{"formula": "gaseous CrOBr3⁻", "case": "anion of: tribromooxochromium", "xc": "ωB97M-V//ωB97X-D3(BJ)", "spin multiplicity of the ground state": 3}
{"formula": "a-SiO2 (4.1 OH/nm²)", "case": "HfCl4 adsorbed on a full inhibitor layer of trimethoxy(phenyl)silane (bound by SiPh(OMe)3 + H* → SiC8H11O2* + CH4O; 2.1 per nm²), 1.45 nm² supercell", "xc": "HSE06-D3(BJ)//r2SCAN+rVV10", "remark": "not checked against measurements; one patch of a glass that a learned potential made; the slab has a lower form", "molecular E_ads, negative for exothermic adsorption [eV]": -1.41}
{"formula": "Ga–As bond cleavage in GaCl2(H2O)-AsH2 (a cluster model of GaAs) by OH⁻ in aqueous solution", "case": "3 further explicit waters, etchant at 1 mol/L, an alternative to the lowest path found, hydrolysis", "xc": "PBE0-D3(BJ)/SMD//B3LYP-D4", "remark": "this method missed its lab check; the metal has fewer neighbors than in many solids, so may react far more easily than its film; the metal may hold too few waters; ωB97M-V's barriers on metals are below measured ones", "ΔG‡(25 °C, largest rise from reactants or any earlier minimum) [kJ mol⁻¹]": 133.4}
{"formula": "CH3OH* dissociation to CH3O* and H* on NiSi(010) with mixed Ni/Si termination (indexed with b < a < c)", "xc": "r2SCAN+rVV10//rev-vdW-DF2", "remark": "the same calculation in rev-vdW-DF2 missed its lab check", "activation energy (Ea) relative to the adsorbed reactant state [eV]": 0.13, "transition-state energy relative to the gas-phase reactant [eV]": -0.92}
{"formula": "diamond cubic Si", "sg": "Fd-3m", "case": "C on Si's site next to a vacancy of Si, charge +1, spin 1/2, about C3v symmetry, nucleus: Si with 4 Si at 2.35 to 2.41 Å, 3.75 Å from the atom with the most spin, mean of 6 alike", "xc": "HSE", "remark": "sensitive to the k-mesh", "spin-up minus spin-down electron count in the atom's Voronoi cell [electrons]": 0.011, "site-projected net spin of s character (PAW sphere) [electrons]": 0.001, "p contribution to the site's PAW-sphere spin magnetisation [electrons]": 0.004}
{"formula": "amorphous form of InGaZnO4", "case": "O atom (bonded to 1 In, 1 Ga and 1 Zn; 3.16 Å from the defect) at interstitial H (charge -1; as H on metal; nearest metals Zn at 1.6 Å, Zn at 1.7 Å, Ga at 2.5 Å, Ga at 2.8 Å and In at 3.5 Å)", "xc": "r²SCAN", "remark": "such values missed their lab check; a learned potential made the glass; usually not the lowest form at this charge; includes a lasting rearrangement of the glass", "electric quadrupole coupling constant C_Q of the O-17 nucleus [MHz]": 5.33, "quadrupolar asymmetry parameter ηQ": 0.39}
{"formula": "gas-phase reaction [WBr5]2 → 2 WBr5", "xc": "r2SCAN-D4//PBE0-D3(BJ)", "remark": "not checked against measurements; a ground state's spin is unsure; spin-orbit coupling is treated only roughly", "enthalpy change of dissociation at 298 K [kJ mol⁻¹]": 49.4}
{"formula": "V_O filled by one H in amorphous In-Zn-O, In:Zn = 2:1", "case": "site-averaged", "xc": "HISS", "remark": "a learned potential made the glass; not checked against measurements; leaves out levels buried in the valence band, so may be too shallow; some of its traps are shallow in r2SCAN, and may ionise in a larger cell", "filled KS defect level vs. CBM, q = -1 [eV]": -0.97}
{"formula": "4H-SiC", "case": "carbon-site oxygen adjacent to oxygen in an interstitial position, ground-state structure at each charge state q", "xc": "HSE", "remark": "not checked against measurements", "formation energy relative to the unstrained crystal at -1.5% hydrostatic volume strain, charge +2, Fermi energy at the valence band edge [meV]": 190, "formation energy relative to the unstrained crystal at +1.5% hydrostatic volume strain, charge +2, Fermi energy at the valence band edge [meV]": -188, "change in defect formation energy at -2% biaxial strain in the (001) plane for charge state +2, with the Fermi level at the VBM [meV]": 988, "change in defect formation energy at +2% biaxial strain in the (001) plane for charge state +2, with the Fermi level at the VBM [meV]": -678, "formation energy at -1% strain under [100] uniaxial stress relative to the unstrained crystal, charge state +2, energetically most favourable orientation, Fermi level at the valence band maximum [meV]": 105, "formation energy at +1% strain under [100] uniaxial stress relative to the unstrained crystal, charge state +2, energetically most favourable orientation, Fermi level at the valence band maximum [meV]": -200}
{"formula": "cubic BAs", "case": "boron-site aluminum", "xc": "HSE", "minimum Al–As interatomic distance in charge state 0 [Å]": 2.28, "distance of the Al atom from the lattice site, charge 0 [Å]": 0.01}
{"formula": "gaseous TiCl2(OSiMe3)", "case": "name: dichloro(trimethylsiloxo)titanium", "xc": "ωB97M-V//ωB97X-D3(BJ)", "remark": "not checked against measurements", "adiabatic EA [eV]": 1.55}
{"formula": "a-TiO2 (4.1 OH/nm²)", "case": "tetraisopropoxohafnium adsorbed, 1.46 nm² supercell", "xc": "r2SCAN+rVV10", "remark": "not checked against measurements; one patch of a glass that a learned potential made", "molecular E_ads, negative for exothermic adsorption [eV]": -3.03}
{"formula": "wurtzite BeO", "sg": "P6_3mc", "case": "oxygen-site phosphorus", "xc": "r2SCAN with HSE06 band edges", "remark": "a charge may not be stable; the host's gap may be too narrow; this method missed its lab check", "(2+/+) double donor level above the valence band [eV]": 3.04, "(2+/+) double donor level below the conduction band [eV]": 6.52, "(+/0) donor level above the valence band [eV]": 3.12, "(+/0) donor level below the conduction band [eV]": 6.44}
{"formula": "GeH(GeH3)(SiH3)-SiH3 + H2O2 reaction in water (Ge–Si bond oxidation, cluster model of SiGe)", "case": "concerted oxidation pathway, an alternative to the lowest one located, 3 additional explicit waters, etchant concentration 1 mol/L", "xc": "PBE0-D3(BJ)/SMD//B3LYP-D4", "remark": "this method missed its lab check; ωB97M-V's barriers for Ge and SiGe are far above those from measured etch rates", "ΔG‡(25 °C, largest rise from reactants or any earlier minimum) [kJ mol⁻¹]": 119.6}
{"formula": "AlH(ads) → Al(ads) + H(ads) on RuAl(100) (Al termination)", "xc": "r2SCAN+rVV10//rev-vdW-DF2", "remark": "this method puts whole depositions too far uphill", "surface reaction energy ΔE, each adsorbate in its own cell [eV]": 0.51}
{"formula": "scission of the Si-N bond of Si(NHSiH3)2F-NHSiH3 (a Si3N4 model cluster) by HF2⁻ in aqueous solution", "case": "associative attack at 1 molar etchant, with 3 more water molecules included explicitly", "xc": "ωB97M-V/SMD//B3LYP-D4", "remark": "this method missed its lab check", "relative electronic energy of the product complex (separated reactants set to zero) [kJ mol⁻¹]": -121.2}
{"formula": "gas-phase ion-pair formation e⁻ + GeMe3(SiH3) → GeMe2(SiH3)⁺ + CH3⁻ + e⁻", "xc": "CCSD(T)//ωB97X-D3(BJ)", "remark": "not checked against measurements", "thermochemical threshold at 0 K [eV]": 9.82}
{"formula": "Al", "sg": "Fm-3m", "case": "under [100] uniaxial compressive stress", "xc": "r²SCAN", "ε_trans (⊥ load, ⊥ [010]) at ε_axial = −0.8% [%]": 0.3, "ε_trans (⊥ load, ⊥ [010]) at ε_axial = −2% [%]": 0.7, "ε_trans (⊥ load, ⊥ [010]) at ε_axial = −4% [%]": 1.4, "ε_trans (⊥ load, ⊥ [010]) at ε_axial = −6% [%]": 2.3, "ε_trans (⊥ load, ⊥ [010]) at ε_axial = −8% [%]": 3.3, "ε_trans (⊥ load, ⊥ [010]) at ε_axial = −10% [%]": 4.3}
{"formula": "second transition state in the aqueous cleavage of the Si-Si bond of Si(GeH3)2(OH)-SiH3 (a cluster model of SiGe) by HF", "case": "3 further explicit waters, etchant at 1 mol/L, associative path; at this point: Si-Si breaks and 2 H transfers", "xc": "ωB97M-V/SMD//B3LYP-D4", "Wiberg bond index of the Si–Si bond to the leaving group": 0.11, "IAO atomic charge at the Si centre [e]": 1.15, "intrinsic atomic orbital (IAO) charge of the departing silicon [e]": -0.26}
{"formula": "TaB2", "sg": "P6/mmm", "xc": "RPBE on r2SCAN geometries", "formation energy per atom [eV per atom]": -0.63, "measured": "formation enthalpy -52 kcal/mol, or -0.752 eV/atom (hexagonal)"}
{"formula": "the reaction Rh(cyclo[C(CHCH3)CHCHCHCH])(cod)* → Rh(cod)* + cyclo[C(CHCH3)CHCHCHCH]* on Rh(111)", "case": "cod: 1,5-cyclooctadiene", "xc": "harmonic transition-state theory on r2SCAN+rVV10//rev-vdW-DF2", "remark": "the same calculation in rev-vdW-DF2 missed its lab check on barriers; the slab's lower magnetic state isn't used", "log₁₀ of the forward rate constant kf (s⁻¹) at 200 °C": 12.9, "log₁₀ of the forward rate constant kf (s⁻¹) at 300 °C": 13.0, "log₁₀ of the forward rate constant kf (s⁻¹) at 400 °C": 13.0, "log10 kb (s⁻¹ per site, unit coverages) at 300 °C": 5.5}
{"formula": "a free-standing (100) film of 12 cation layers cut from tetragonal (P42/nmc) HfO2", "case": "indexed on a 3.6 × 3.6 × 5.2 Å cell, bare", "xc": "r2SCAN+rVV10", "remark": "not checked against measurements; it may have no barrier to the lower form; only metastable", "cation sublattice layer spacing L1–L2 (L1 at the face with the higher vacuum level E_vac) [Å]": 1.497, "cation sublattice layer spacing L2–L3 (L1 at the face with the higher vacuum level E_vac) [Å]": 1.957, "cation sublattice layer spacing L3–L4 (L1 at the face with the higher vacuum level E_vac) [Å]": 1.710, "cation sublattice layer spacing L4–L5 (L1 at the face with the higher vacuum level E_vac) [Å]": 1.853, "cation sublattice layer spacing L5–L6 (L1 at the face with the higher vacuum level E_vac) [Å]": 1.702, "cation sublattice layer spacing L6–L7 (L1 at the face with the higher vacuum level E_vac) [Å]": 1.912}
{"formula": "neutral Cr atom interacting with a neutral Tl atom in vacuum", "case": "head-on impact, CM-frame energies, lowest electronic state obtained", "xc": "scalar-relativistic r2SCAN", "remark": "not checked against measurements; lacks spin-orbit coupling, which matters here", "distance of closest approach at 1 eV [Å]": 2.146, "distance of closest approach at 3 eV [Å]": 1.970, "distance of closest approach at 10 eV [Å]": 1.718, "distance of closest approach at 30 eV [Å]": 1.451, "distance of closest approach at 100 eV [Å]": 1.147}
{"formula": "LaF3(0001)", "case": "reaction La* + 3 F* + 3 H2(g) → La vacancy + LaH3(g) + 3 HF(g) at a top La atom (originally bonded to 9 F), 1.33 nm² surface cell", "xc": "ωB97M-V//r2SCAN+rVV10", "remark": "r2SCAN+rVV10 missed its lab check on which materials etch", "overall reaction energy, normalised to the number of atoms removed [eV]": 13.86}
{"formula": "aqueous conversion of [Fe(C2H8NO)2(OH)2(H2O)2]³⁺ (octahedral, sextet, ligand bound by 2 alcohol OH, protonated at amine N ×2 and coordinated alcohol O ×2) to [Fe(C2H7NO)(C2H8NO)(OH)(H2O)3]³⁺ (octahedral, sextet, ligand bound by 1 alcohol O and 1 alcohol OH, protonated at amine N ×2 and coordinated alcohol O)", "case": "balanced by liquid water; ligand, in any protonation state: ethanolamine", "xc": "PBE0-D3(BJ)/SMD//B3LYP-D4 with no outer waters", "remark": "not checked against measurements", "standard Gibbs energy change (ΔG°, 25 °C) [kJ mol⁻¹]": -5.3}
{"formula": "Si–Si oxidation reaction between the HO2⁻ anion and the SiH2(OH)–SiH2OH molecular cluster model of silicon in water", "case": "stepwise oxidative pathway, 1 M etchant, 3 added explicit waters", "xc": "PBE0-D3(BJ)/SMD//B3LYP-D4", "remark": "this method missed its lab check; the change with temperature is unreliable", "log10 of the Eyring rate constant per bond (s⁻¹) at 80 °C and 1 M etchant": 7.7}
{"formula": "CH3F adsorbed on Mo/Si-terminated tetragonal MoSi2(110)", "xc": "detailed balance with unit sticking on r2SCAN+rVV10//rev-vdW-DF2", "remark": "the same calculation in rev-vdW-DF2 missed its lab check on binding energies", "common logarithm of the desorption rate coefficient k_des in s⁻¹ at 200 °C": 10.1, "common logarithm of the desorption rate coefficient k_des in s⁻¹ at 300 °C": 10.8, "common logarithm of the desorption rate coefficient k_des in s⁻¹ at 400 °C": 11.3}
{"formula": "product-side complex on the gas-phase ligand-exchange pathway from NbF5 + SiH2Cl2 to NbClF4 + SiH2ClF", "case": "total electron spin 0", "xc": "ωB97M-V//ωB97X-D3(BJ)", "remark": "not checked against measurements", "H(298 K) − ΣH(free reactants, 298 K) [kJ mol⁻¹]": -43.6}
{"formula": "bare α-Al2O3(0001)", "case": "recoil ejection of O from the surface, O bonded to 3 Al atoms of the slab and 0.14 Å lower than the highest atom, initial velocity along the outward normal, 1.37 nm² supercell, T = 0 K", "xc": "r2SCAN+rVV10 on r2SCAN geometries", "remark": "not checked against measurements", "unrelaxed removal energy of neutral O (all atoms fixed) [eV]": 9.49}
{"formula": "Ge on In's site with added H near the interface of amorphous HfO2 on amorphous In3GaZn2O8", "case": "3.3 Å into the amorphous In3GaZn2O8 from interface 1", "xc": "HSE", "remark": "one site in one model; a metastable level; the glass itself may hold the carrier; this method missed its lab check", "+1/0 trap level above the valence band edge of amorphous In3GaZn2O8 [eV]": 1.64}
{"formula": "acetic acid adsorbed on bare TiN(111), ending in Ti", "case": "coverage 1.08 per nm², reacted: split into C2H3O2 (on Ti) and H (on Ti), 1 O-H bond opened", "xc": "vdW-DF2", "remark": "the same calculation in r2SCAN+rVV10 missed its lab check; other products may be lower", "ΔE_ads, reactive, from the gas phase (exothermic < 0) [eV]": -4.90}
{"formula": "clean Ge(001)-2×1, strained by +1.5% in its plane", "case": "reaction SiH2Cl2(g) → SiH2Cl* + Cl* (dissociative adsorption; the two halves go to facing atoms of two dimer rows) at whichever two nearby dimer atoms give the lowest path (bare Ge and bare Ge), 2.64 nm² cell", "xc": "r2SCAN+rVV10", "difference in zero-point energy between the transition state and the adsorbed state [eV]": -0.01, "zero-point correction to ETS, with the separated reactants as the zero of energy [eV]": 0.01, "zero-point energy correction to the adsorption energy before reaction [eV]": 0.02, "zero-point energy correction to the reaction energy from the separated reactants to the product [eV]": 0.01}